Calculated properties

formula; symmetry; system; functional; result
orthorhombic Be1 Ge1 N2; No. 33; Ga substitutional on Ge; the study of a defect (r2SCAN, against HSE06's band edges, with one trapped carrier's self-interaction removed); E_f(defect) at EF = (EV + EC)/2 for the most favorable chemical potentials 0.24 eV
rhombohedral I2 Mg2 Se2 Sn1; No. 166; H interstitial; the study of a defect (r2SCAN+rVV10, against HSE06's band edges); E_f(defect) at EF = (EV + EC)/2 for the most favorable chemical potentials 1.64 eV
YRh3O6; C2/m; Sr on Y's site; the study of a defect (r2SCAN, against HSE06's band edges); E_f(defect) at EF = (EV + EC)/2 for the most favorable chemical potentials -0.24 eV
Rb2Cu2HfTe4; P42/mcm; interstitial H; the study of a defect (r2SCAN, against HSE06's band edges, with one trapped carrier's self-interaction removed); E_f(defect) at EF = (EV + EC)/2 for the most favorable chemical potentials 1.72 eV
orthorhombic Al2 As4 Li2 Si1; No. 62; H interstitial; the study of a defect (r2SCAN, against HSE06's band edges); E_f(defect) at EF = (EV + EC)/2 for the most favorable chemical potentials 1.30 eV
trigonal Hf1 S6 Sn2; No. 162; Ga substitutional on Sn; the study of a defect (r2SCAN+rVV10, against HSE06's band edges, with one trapped carrier's self-interaction removed); E_f(defect) at EF = (EV + EC)/2 for the most favorable chemical potentials 1.15 eV
wurtzite-derived BeSiN2; -; F interstitial; the study of a defect (r2SCAN, against HSE06's band edges); "E_f(defect) at EF = (EV + EC)/2 for the most favorable chemical potentials 6.05 eV; formation energy of interstitial F at mid-gap, referenced to elemental F 1.76 eV"
tetragonal N2 Si1 Zn1; No. 122; Ag interstitial; the study of a defect (r2SCAN, against HSE06's band edges); "E_f(defect) at EF = (EV + EC)/2 for the most favorable chemical potentials 6.26 eV; formation energy of interstitial Ag at mid-gap, referenced to elemental Ag 6.26 eV"
orthorhombic Cd1 Ga2 P4 Si1; No. 31; Ag substitutional on Cd; the study of a defect (r2SCAN+rVV10, against HSE06's band edges); E_f(defect) at EF = (EV + EC)/2 for the most favorable chemical potentials 0.16 eV
monoclinic B1 H1 P1; No. 8; Si substitutional on P; the study of a defect (r2SCAN+rVV10, against HSE06's band edges); E_f(defect) at EF = (EV + EC)/2 for the most favorable chemical potentials 0.75 eV
trigonal ordered Ge0.125Si0.875C; No. 156; B substitutional on C; the study of a defect (r2SCAN+rVV10, against HSE06's band edges); E_f(defect) at EF = (EV + EC)/2 for the most favorable chemical potentials 1.76 eV
cinnabar-type HgSe; P3121; interstitial H; the study of a defect (r2SCAN+rVV10, against HSE06's band edges); "E_f(defect) at EF = (EV + EC)/2 for the most favorable chemical potentials 1.16 eV; formation energy of interstitial H⁺ with the Fermi level at the valence band maximum 0.45 eV"
monoclinic Ag1 In1 Li1 O4 Sc1; No. 11; Cd substitutional on In; the study of a defect (r2SCAN, against HSE06's band edges); E_f(defect) at EF = (EV + EC)/2 for the most favorable chemical potentials 0.19 eV
tetragonal ordered Mg0.8Zn0.2O; No. 87; Cr substitutional on Mg; the study of a defect (r2SCAN, against HSE06's band edges); E_f(defect) at EF = (EV + EC)/2 for the most favorable chemical potentials 0.04 eV
Ag2MgHfO4; P2/m; N on O's site; the study of a defect (r2SCAN, against HSE06's band edges); E_f(defect) at EF = (EV + EC)/2 for the most favorable chemical potentials 4.83 eV
monoclinic La1 O4 Y1; No. 8; N substitutional on O; the study of a defect (r2SCAN, against HSE06's band edges); E_f(defect) at EF = (EV + EC)/2 for the most favorable chemical potentials 4.36 eV